DFT results

[r2SCAN] tetragonal niobium trialuminide (No. 139), chlorine trapped by the niobium vacancy, Cl adjacent to 8 Al: shortest Cl-Al distance = 2.43 Å, distance of Cl from the nearest ideal Nb site (a vacated one) = 1.00 Å